DFT-r2SCAN gives tetragonal Sr₂ZnReO₆ (No. 87) a calculated band gap of 0.00 eV.